Calculated properties

[DFT-r2SCAN] β-diniobium carbide: mass density = 7.80 g/cm^3, energy above the convex hull of competing phases = 21 meV per atom, cohesion energy = 7.40 eV per atom, D(E_F) = 0.37 per eV per atom [observed: Nb2C (hexagonal): density = 7.8 g/cm³ (298 K); Nb2C (hexagonal, P63/mmc): cohesive energy = 8.1 eV per atom (atomization energy from thermochemical data at 298 K)]